{"formula": "gas-phase dissociative electron attachment e⁻ + Ir(MeCp)(cod) → Ir(cod)⁻ + MeCp", "case": "cod: 1,5-cyclooctadiene", "xc": "B2GP-PLYP-D3(BJ)//ωB97X-D3(BJ)", "remark": "not checked against measurements", "thermochemical threshold energy at 0 K [eV]": 4.80}
{"formula": "the gas-phase dissociative electron attachment e⁻ + CH2SiH3 → SiH3CH + H⁻", "case": "parent molecule: silylmethyl radical", "xc": "ωB97M-V//ωB97X-D3(BJ)", "remark": "not checked against measurements", "thermochemical threshold energy at 0 K [eV]": 3.62}
{"formula": "the gas-phase dissociative electron attachment e⁻ + NiCl2(PH3) → NiCl2⁻ + PH3", "xc": "ωB97M-V//ωB97X-D3(BJ)", "remark": "not checked against measurements", "thermochemical threshold energy at 0 K [eV]": -2.19}
{"formula": "the gas-phase dissociative electron attachment e⁻ + Ru(allyl)Br(CO) → Ru(allyl)(CO)⁻ + Br", "xc": "PBE0-D3(BJ)//ωB97X-D3(BJ)", "remark": "not checked against measurements; a ground state's spin is unsure", "thermochemical threshold energy at 0 K [eV]": 2.53}
{"formula": "gas-phase DEA channel BCl(OH2) + e⁻ → B(OH2)⁻ (as loosely bound fragments) + Cl", "xc": "ωB97M-V//ωB97X-D3(BJ)", "remark": "not checked against measurements", "thermochemical threshold energy at 0 K [eV]": -0.55}
{"formula": "gas-phase dissociative electron attachment e⁻ + SiMeEt → SiEt⁻ + CH3", "xc": "CCSD(T)//ωB97X-D3(BJ)", "remark": "not checked against measurements", "thermochemical threshold energy at 0 K [eV]": 2.24}
{"formula": "the gas-phase dissociative electron attachment e⁻ + CH3CO → CMe⁻ + O", "case": "parent molecule: acetyl radical", "xc": "r2SCAN-D4//ωB97X-D3(BJ)", "remark": "not checked against measurements", "thermochemical threshold energy at 0 K [eV]": 7.26}
{"formula": "ion-pair production in the gas phase (e + SiHFClBr → SiHFBr⁺ + Cl⁻ + e)", "xc": "B2GP-PLYP-D3(BJ)//ωB97X-D3(BJ)", "remark": "not checked against measurements", "thermochemical threshold energy at 0 K [eV]": 9.12}
{"formula": "ion-pair production in the gas phase (e + TaCl2Br → TaClBr⁺ + Cl⁻ + e)", "xc": "ωB97M-V//ωB97X-D3(BJ)", "remark": "not checked against measurements; a ground state's spin is unsure", "thermochemical threshold energy at 0 K [eV]": 8.86}
{"formula": "gas-phase dissociative electron attachment e⁻ + LaCp → La⁻ + Cp", "xc": "CCSD(T)//ωB97X-D3(BJ)", "remark": "not checked against measurements; a ground state's spin is unsure; an atom's spin-orbit lowering may be too small", "thermochemical threshold energy at 0 K [eV]": 3.70}
{"formula": "gas-phase dissociative ionization e⁻ + Ta(NtBu)(OH)3 → Ta(OH)3 + NtBu⁺ (rearranged) + 2 e⁻", "xc": "PBE0-D3(BJ)//ωB97X-D3(BJ)", "remark": "not checked against measurements", "thermochemical threshold energy at 0 K [eV]": 11.81}
{"formula": "the gas-phase ion-pair formation e⁻ + WF6(NMe3) → WF5(NMe3)⁺ + F⁻ + e⁻", "xc": "r2SCAN-D4//ωB97X-D3(BJ)", "remark": "not checked against measurements", "thermochemical threshold energy at 0 K [eV]": 8.36}
{"formula": "gas-phase dissociative electron attachment e⁻ + Si(CH2SiMe3)(OMe)3 → Si(OMe)3⁻ + CH2SiMe3", "xc": "PBE0-D3(BJ)//ωB97X-D3(BJ)", "remark": "not checked against measurements", "thermochemical threshold energy at 0 K [eV]": 2.76}
{"formula": "gas-phase dissociative electron attachment e⁻ + B(vinyl)Cl2 → BCl2 + C2H3⁻", "xc": "B2GP-PLYP-D3(BJ)//ωB97X-D3(BJ)", "remark": "not checked against measurements", "thermochemical threshold energy at 0 K [eV]": 4.36}
{"formula": "gas-phase SiH3⁺ formation via e⁻ + Y(SiH3)3 → Y(SiH3)2 + SiH3⁺ + 2e⁻", "xc": "r2SCAN-D4//ωB97X-D3(BJ)", "remark": "not checked against measurements", "thermochemical threshold energy at 0 K [eV]": 10.62}
{"formula": "the gas-phase ion-pair formation e⁻ + HfHCl → HfCl⁺ + H⁻ + e⁻", "xc": "B2GP-PLYP-D3(BJ)//ωB97X-D3(BJ)", "remark": "not checked against measurements", "thermochemical threshold energy at 0 K [eV]": 9.24}